Computed values

With HSE06+D3, we obtain for ScSn2TaO6 [R3] a calculated least direct gap of 3.38 eV, a density of 5.86 g/cm³ and an energy above competing phases of 113 meV/atom. With DFT-HSE06, we obtain for GaReNCl7 [Cm] a calculated band gap of 1.6 eV. With r2SCAN+rVV10, we obtain for Ba3N4 [Immm] a largest atomic moment of 0.10 μB, a magnetisation of 0.01 T, a size of the spin polarisation at Fermi level of 21 % and a lead of parallel spins over the best other order of 24 meV per magnetic atom. With isotropic Eliashberg theory in PBEsol, we obtain for AcOsN3 [Pm-3m] a superconducting temperature by isotropic Eliashberg theory of 3.5 K.